First-principles data

Within PET-OMat-S+D3(BJ) (machine-learned potential), MoW2S5Se (Cm, #8) is found to have a B0 of 56 GPa. An ultrathin sheet of 4H-SnS2 (3 ML) was studied in PBE+D3(BJ), where its VBM depth below vacuum equals 6.65 eV. As measured, SnS2 (P-3m1) has an ionisation energy of 6.44 eV (single crystal, 300 K, slight surface contamination, possible band bending, XPS).